Calculated properties

Task: estimate the r2SCAN ΔSCF on r2SCAN+rVV10 geometries result for an O atom (in O3Ru; bonded to Ru, and to Si of the surface) of reacted RuO4 (split into ORu (on Ge and Si), 2 × O (on Ge and Si) and O (on Si)) on clean Si0.5Ge0.5(100)-p(2×2) with buckled dimers (θ = 0.82 nm⁻²) (remark: not checked against measurements; one random arrangement of the alloy; other products may be lower).
Answer: O 1s binding energy minus that of O bonded to Ru in gaseous RuO4 -5.18 eV, initial-state component of the O 1s binding energy shift with respect to O bound to Ru in gaseous RuO4 -3.21 eV and core-hole screening part of the O 1s CLS relative to O bonded to Ru in an isolated RuO4 molecule -1.97 eV

Q: What does HISS give for the complex formed by an O-site vacancy and a Sc atom occupying a Hf lattice site in monoclinic hafnium(IV) oxide (No. 14) (at the O site with 3 Hf neighbors (average distance 2.08 Å), spin moment 0 μB in the +1 charge state and 1 μB in the 0 charge state, with the 0 charge state in a metastable structure) (remark: such values missed their lab check)?
A: The classical (Franck-Condon) emission energy for radiative electron capture at charge +1 is 0.50 eV and the vertical photoionization energy for electron emission from charge state 0 is 3.24 eV.

Q: What does BEEF-vdW on rev-vdW-DF2 geometries give for an ordered monolayer of the amine C18H39N (R-NH2 → RNH2*, R = octadecyl) on clean Au(111) (5.49 molecules per square nanometre, with 2 in the computational cell) (remark: not checked against measurements; without the herringbone reconstruction)?
A: The work function of the surface without the monolayer is 5.37 eV.

Q: What does r2SCAN+rVV10 give for the etch step (*N)2(*NH)SiF + HF(g) → (*N)2SiF2···*NH2 (HF adding across the Si-N back bond (to *NH)) on non-crystalline Si3N4 with areal densities of 4.3 fluorine atoms/nm² and 4.3 NH groups/nm² (the Si of the starting SiFN₃ unit, with bonds of 1.59 Å to F and 1.69, 1.80, 1.84 Å to N, 1.16 nm² cell) (remark: this method missed its lab check on barriers; its edge-sharing tetrahedra may be unusually reactive; one patch of a glass that a learned potential made; one site of one small amorphous model; the surface is metastable, as it has a lower form)?
A: The E_a (from the adsorbed state) is 1.69 eV and the barrier height relative to the separated reactants is 1.19 eV.

Q: What does r2SCAN meta-GGA give for ZrN (Fm-3m) (in uniaxial strain normal to (111), lateral lattice held) (remark: past the first instability in r2SCAN)?
A: The true tensile stress at 36% strain is 81.8 GPa, the true tensile stress at 39% strain is 84.0 GPa, the true tensile stress at 42% strain is 85.7 GPa, the true tensile stress at 45% strain is 86.4 GPa, the true tensile stress at 48% strain is 86.0 GPa and the true tensile stress at 51% strain is 84.6 GPa.

Task: estimate the PBEsol on HSE06 geometries result for the complex formed by O at a substitutional site and Be at a substitutional site in cubic diamond (carbon) (charge +1, spin 1/2, about Cs symmetry, nucleus: C with 3 C at 1.50 to 1.51 Å and 1 Be at 1.75 Å, with the most spin).
Answer: isotropic ¹³C hyperfine coupling constant 40.0 MHz, ¹³C anisotropic hyperfine parameter b (A∥ = a + 2b) 27.4 MHz and ∫(ρ↑ − ρ↓) dV over the atom's Voronoi cell 0.223 electrons

Q: What does r2SCAN+rVV10 give for the band of the Hf-O stretch of O bonded to Hf and O (mixed with the bend of OH bonded to Hf and Si; 2 modes per cell) at the reacting site after the step O-HfCl3* + H2O2 → O-HfCl2(OOH)* + HCl (earlier: HfCl4 binds at O-H and loses Cl as HCl) on α-cristobalite SiO2(101) with a single-silanol density of 4.9 nm⁻² (computational cell 1.6 nm² in area) (remark: the product may have lower forms; less sure, as it couples to atoms that were held)?
A: The portion of the band attributable to the stated motion is 43 %.

Task: estimate the HSE06 hybrid DFT result for the complex formed by a Zn atom occupying an Al lattice site and a La atom occupying an Al lattice site in sapphire (aluminum(III) oxide) (charge 0, spin 1/2, about C1 symmetry, nucleus: O with 2 Al at 1.87 to 1.91 Å, 1 Zn at 2.06 Å, 1 O at 2.14 Å and 1 La at 2.19 Å, 2.14 Å from the atom with the most spin).
Answer: a_iso(¹⁷O) -78.0 MHz, axial component of the ¹⁷O hyperfine tensor, (A∥ − A_iso)/2 -58.9 MHz, nuclear quadrupole coupling constant of ¹⁷O -5.36 MHz, asymmetry parameter η 0.71, ∫(ρ↑ − ρ↓) dV over the atom's Voronoi cell 0.347 electrons and l = 0 projected spin population in the atom's PAW sphere 0.012 electrons

Q: What does RPBE on r2SCAN+rVV10 geometries give for a shorted MIM capacitor with a wurtzite AlN(0001) dielectric and Pt(111) electrodes (8 cation planes thick, fcc Pt strained to fit the film, abrupt single-domain model, with 1 N added for each outermost cation at its top interface, polarized away from the top interface) (remark: not checked against measurements; an electrode reconstructed; an electrode reconstructed in the reference capacitor)?
A: The Φ_n(top interface) − Φ_n(stoichiometric top interface) is 0.56 eV.

Q: What does HSE06 on r2SCAN geometries give for atomic Ge incorporated interstitially in a-C:H ([H] = 36 at.%) (q = 0, average of the lowest-energy sites of the cells) (remark: not checked against measurements; the glass is a bond-switching model; the glass settled further in some cells)?
A: The solution energy relative to an isolated Ge atom is -1.64 eV.

Q: What does DFT-LDA give for the layered Ruddlesden-Popper perovskite Sr4Zr3O10 ((001)-oriented film under +2% biaxial strain, space group P21/c, axes of the ideal Ruddlesden-Popper cell with a ≤ b) (remark: not checked against measurements; the Ruddlesden-Popper cell can't hold tilts that may lower it)?
A: The cell parameter a is 4.147 Å, the length of lattice vector b is 4.147 Å, the length of lattice vector c is 28.254 Å, the V/f.u. is 242.89 Å^3, the average bond angle at anions shared by neighboring octahedra is 156.6 degrees and the maximum angular distortion of the unit cell from 90° is 0.4 degrees.

Task: estimate the r2SCAN on r2SCAN+rVV10 geometries result for one Ar atom in amorphous SnO2 (at one cell's lowest site, centred 2.06 Å from the nearest atom of the undisturbed glass, closest contact Ar to O 2.70 Å) (remark: not checked against measurements; a learned potential made the glass; bonds of the glass change).
Answer: solution energy E_sol (gas-phase reference, negative = bound) 2.18 eV